[DFT-PBEsol] magnesium germanium nitride in I-42d, No. 122: wavenumber of the lowest-lying optical phonon at the Brillouin zone centre (negative if imaginary) = 248.8 1/cm, relative permittivity εr (electronic contribution, averaged over directions) = 5.135, mean phonon thermal conductivity κph at a temperature of 300 K = 59.40 W/m-K, lattice thermal conductivity κ⊥ (normal to c) at 300 K = 58.04 W/m-K, lattice contribution to the c-axis thermal conductivity at 300 K = 62.12 W/m-K, average κL at 300 K (isotopically pure) = 65.76 W/m-K
[DFT-PBEsol] In2H2O2SeS in Pm, No. 6: wavenumber of the lowest-lying optical phonon at the Brillouin zone centre (negative if imaginary) = 62.71 1/cm